Simulation summary

Compound & System & Method & Remark & I_IR lost per cell (one line of equal height) [km/mol] \\
\hline
AlN(10-10) with 1 ML NH2 atop surface Al and 1 ML H atop surface N (one per site) & loss peak (mostly the N-H stretch of weakly hydrogen-bonded NH bonded to three Al) in the infrared difference spectrum (after less before, reacting groups only, field normal to the surface, 20 cm-1 line width) of the step N-H* + N-Hf(NH2)3* → (N)2Hf(NH2)2* + NH3 (earlier: HfCl4 binds at N-H and loses Cl as HCl, then NH3 replaces the grafted group's Cl with NH2, releasing HCl (three times)), 0.9 nm² per periodic cell & r2SCAN+rVV10 & not checked against measurements; the product may have lower forms & 10 \\
α-cristobalite SiO2(101) with 4.9 single silanols per nm² & loss peak (mostly the O-H stretch of weakly hydrogen-bonded OH bonded to Si; the higher in wavenumber of 2 such) in the infrared difference spectrum (after less before, reacting groups only, field normal to the surface, 20 cm-1 line width) of the step O-H* + SiMe3(OEt) → O-SiMe2(OEt)* + CH4, 1.6 nm² cell & r2SCAN+rVV10 & not checked against measurements; the product may have lower forms & 7.6 \\
a-InGaZnO4 (6.9 OH/nm²) & loss peak (mostly the Si-H stretch of SiH3 bonded to O; the lower in wavenumber of 2 such) in the infrared difference spectrum (after less before, reacting groups only, field normal to the surface, 20 cm-1 line width) of the step O-H* + O-SiH3* → (O)2SiH2* + H2 (earlier: SiH3(NiPr2) binds at O-H and loses NiPr2 as HNiPr2), 1.2 nm² per periodic cell & r2SCAN+rVV10 & not checked against measurements; one small patch, and a learned potential made the glass; the product may have lower forms & 32 \\
hydroxylated (0001) surface of hexagonal La2O3 with 10.0 OH groups per square nanometer & loss peak (mostly the O-H stretch of hydrogen-bonded OH bonded to two La) in the infrared difference spectrum (after less before, reacting groups only, field normal to the surface, 20 cm-1 line width) of the step O-H* + MoO2Cl2 → O-MoO2Cl* + HCl, 1.2 nm² per periodic cell & r2SCAN+rVV10 & not checked against measurements; one of several forms of this termination; the product may have lower forms & 5.1 \\
4H-SiC(11-20) slab with H atoms on the remaining surface sites & loss peak (mostly the Si-H stretch of SiH bonded to three C; the higher in wavenumber of 2 such) in the infrared difference spectrum (after less before, reacting groups only, field normal to the surface, 20 cm-1 line width) of the step SiH4(g) → SiH3* + H* (at two bonded surface atoms (bare Si and bare C)), 1.1 nm² per periodic cell & r2SCAN+rVV10 & not checked against measurements; the product may have lower forms & 11 \\
(111) face of germanium with one hydrogen atom chemisorbed on each outermost atom & loss peak (mostly the Ge-H stretch of GeH bonded to three Ge) in the infrared difference spectrum (after less before, reacting groups only, field normal to the surface, 20 cm-1 line width) of the step Ge-H* + SiMe3(NMe2) → Ge-SiMe3* + HNMe2, 1.2 nm² per periodic cell & r2SCAN+rVV10 & not checked against measurements; the product may have lower forms & 130 \\